Computed values

Pt2CdZn (P4/mmm); r²SCAN (remark: metallic, and in good metals electrons carry most of the heat); electronic thermal conductivity from the Wiedemann–Franz law at 300 K 210 W/(m K); Pugh ratio (K/G) 2.83; longitudinal acoustic velocity 4.14 km s⁻¹; S-wave velocity V_S 2.03 km s⁻¹; Debye-averaged speed of sound 2.28 km s⁻¹; Θ_D 272 K; minimum phonon thermal conductivity 0.73 W/(m K)
cubic Mg₂Ag₂F₇ (Fd3̄m, cubic); r²SCAN; single-crystal elastic constant C11 139 GPa; single-crystal elastic constant C12 75.8 GPa; single-crystal elastic constant C44 32.2 GPa
tetragonal FeNiZnF₆ (P4₂nm, tetragonal); r²SCAN+U; saturation magnetic polarisation J_s 0.22 T
triclinic ZrAgF₆ (P1̄, triclinic); r²SCAN; average atomic basin volume of silver from Bader analysis 15.3 Å³; average atomic basin volume of zirconium from Bader analysis 9.9 Å³; average atomic basin volume of fluorine from Bader analysis 16.2 Å³
trigonal Ga₂ZnY₃ (P3̄m1, trigonal); r²SCAN; average imaginary part of the interband relative permittivity (800–2500 nm) 19
tetragonal Sc₅Si₃ (I4/mcm, tetragonal); r²SCAN; saturation magnetic polarisation J_s 0.083 T; P(E_F) 60 %
tetragonal RhNiV₂ (I4/mmm, tetragonal); r²SCAN; 400–700 nm absorption cross section per volume of a sphere in water in the small-particle limit 9.1 μm²/μm³; 700–1350 nm absorption cross section per volume of a sphere in water in the small-particle limit 3.1 μm²/μm³
orthorhombic ZnRbBr₃ (Cmc2₁, orthorhombic); r²SCAN+rVV10; ⟨q_Bader⟩(Rb) 0.87 e; ⟨q_Bader⟩(Zn) 1.00 e; ⟨q_Bader⟩(Br) -0.63 e
C14H22Cl4N4 (P-1); r²SCAN+rVV10; electron effective mass for density of states calculations 4.5 m0; CB effective density of states at 300 K 2.4e+20 cm⁻³; energy separation to the next conduction band 0.05 eV; valence-band hole effective mass 8.9 m0; m_h* (DOS) 10 m0; N_v at 300 K 8.3e+20 cm⁻³
rhombohedral Cd₂NaRbBr₆ (R3, rhombohedral); r²SCAN+rVV10 shifted to the HSE06 gap; photon energy hν at the 1 per micron onset of direct absorption 3.08 eV; theoretical absorption onset energy minus bandgap 0.26 eV; photon energy hν at the 10 per micron onset of direct absorption 3.92 eV; α_direct at λ = 589 nm 0.00 per μm; ideal solar cell efficiency for a 0.5 μm thick absorber with direct absorption only 3.4 %
tetragonal Zn₄PdSc₅ (P4/mmm, tetragonal); r²SCAN; density of states at the Fermi level 0.69 per eV per atom
AgMo6Se8 (R-3); r²SCAN; single-crystal elastic constant C15 -1.0 GPa
hexagonal Sn₄Pd₆Y (P6̄m2, hexagonal); r²SCAN; DOS at E_F with SOC 0.53 per eV per atom
monoclinic Ga₂Na₂Te₃S (C2, monoclinic); r²SCAN+rVV10; sodium electric field gradient (V_zz) 0.94 ×10²¹ V/m²; EFG asymmetry parameter η at the Na site 0.69; magnitude of e²qQ/h at the Na site 2.36 MHz; max. NQR freq. (Na) 1.27 MHz; gallium electric field gradient (V_zz) 3.45 ×10²¹ V/m²; EFG asymmetry parameter η at the Ga site 0.34
Bi2Se2S (Immm); r²SCAN+rVV10; B_0 35 GPa
tetragonal VPdRbS₄ (I4/mcm, tetragonal); r²SCAN+rVV10; effective mass of electrons 1.10 m0
C11H11ClN2O2S (P-1); r²SCAN+rVV10; electron effective mass for density of states calculations 9.4 m0; CB effective density of states at 300 K 7.3e+20 cm⁻³; energy separation to the next conduction band 0.02 eV; valence-band hole effective mass 4.1 m0; m_h* (DOS) 7.4 m0; N_v at 300 K 5e+20 cm⁻³
tetragonal Ga₂PtIrCa (P4/nmm, tetragonal); r²SCAN; Drude plasma energy ħΩ_p 4.54 eV; rms Fermi velocity ⟨v_F²⟩^(1/2) 6.22 ×10⁵ m/s; ρ_0λ product 15.4 ×10⁻¹⁶ Ω m²; lowest Drude plasma frequency 3.18 eV; maximum plasma energy ħω_p 5.08 eV; ρλ product along the best axis 12.4 ×10⁻¹⁶ Ω m²
Hf3Pt3Sb4 (I-43d); r²SCAN; atomic volume 20.8 A^3/atom
monoclinic UCeNa₂Cl₈ (P2/m, monoclinic); r²SCAN+U; atomic volume 29.8 A^3/atom
triclinic PdC₁₀N₂H₈Br₂Cl₂ (P1̄, triclinic); r²SCAN+rVV10 shifted to the HSE06 gap; n(589 nm) at 46° from the a axis 1.67; refractive index at 589 nm in a direction 23° from the b axis 1.88; refractive index (589 nm, 42° from c) 2.07
monoclinic Al₂In₄Sr₃ (C2/m, monoclinic); r²SCAN (remark: metallic, and in good metals electrons carry most of the heat); Pugh ratio (K/G) 1.43; longitudinal acoustic velocity 3.94 km s⁻¹; S-wave velocity V_S 2.37 km s⁻¹; Debye-averaged speed of sound 2.62 km s⁻¹; Θ_D 254 K; minimum phonon thermal conductivity 0.51 W/(m K)
Mg14ZnSn (P-6m2); r²SCAN; reflectance at a wavelength of 450 nm 88 %; reflectance at a wavelength of 550 nm 88 %; reflectance at a wavelength of 633 nm 88 %; reflectance at a wavelength of 650 nm 88 %
Sc2MnSn2 (C2/m), 119Sn Mössbauer spectrum; r²SCAN; mean IS (vs. CaSnO₃ or SnO₂) 1.79 mm/s
Mg8AuGa2 (Immm); r²SCAN; atomic volume 19.8 A^3/atom
tetragonal PaK₃Se₈ (I4̄2m, tetragonal); r²SCAN+rVV10; heat of formation -1.07 eV atom⁻¹
orthorhombic AlIn₂Pd₃Zr₃ (Amm2, orthorhombic); r²SCAN; number of electrons in occupied 5p states per In atom 2.4; centre of gravity of the occupied In 5p states with respect to the Fermi energy -2.82 eV; number of electrons in occupied 3p states per Al atom 2.3; centre of gravity of the occupied Al 3p states with respect to the Fermi energy -2.99 eV
tetragonal Rh₃RuY₂Si₄ (P4̄m2, tetragonal); r²SCAN; average imaginary part of the interband relative permittivity (800–2500 nm) 27
orthorhombic YCa₂Se₃ (Immm, orthorhombic); r²SCAN+rVV10; number of electrons in occupied 4d states per Y atom 2.1; number of electrons in occupied 4p states per Se atom 5.1; centre of gravity of the occupied Se 4p states with respect to the Fermi energy -4.70 eV
monoclinic PbPdSiP₄O₁₄ (P2₁/m, monoclinic); r²SCAN + SOC; spin splitting ΔE_VB 0.00 meV; valence-band linear Rashba/Dresselhaus spin-splitting coefficient 0.00 eV Å; conduction-band spin splitting Δ_c 0.00 meV; spin-splitting coefficient α for conduction electrons 0.00 eV Å
cubic YKFr₂At₆ (Fm3̄m, cubic); r²SCAN+rVV10; electron effective mass for density of states calculations 1.1 m0; CB effective density of states at 300 K 3e+19 cm⁻³; energy separation to the next conduction band 0.00 eV; valence-band hole effective mass 1.3 m0; m_h* (DOS) 5.3 m0; N_v at 300 K 3e+20 cm⁻³
tetragonal Rh₄TiMg₂Ge (P4/mmm, tetragonal); r²SCAN; reflectance at a wavelength of 450 nm 51 %; reflectance at a wavelength of 550 nm 51 %; reflectance at a wavelength of 633 nm 50 %; reflectance at a wavelength of 650 nm 50 %